Task: estimate the PET-OMAD-S (machine-learned potential) result for the Li-La-Ag compound LiLaAg$_{2}$ in P4/mmm, no. 123 (remark: doubtful: the cell and its end members may not have kept one structure).
Answer: energy of mixing from LiAg and LaAg in the Pm-3m structure 143.5 meV/atom